Calculated properties

Q: What does revTPSS give for Ge1 N8 Si5 (#6)?
A: The calculated widest gap near the Fermi level is 4.180 eV and the calculated gap between filled and empty levels is 4.180 eV.

Task: estimate the PBE result for the (100) surface of TaW (Cmmm) (11.2 Å film).
Answer: density of states within about 0.2 eV of the Fermi level 1.087 states/eV per atom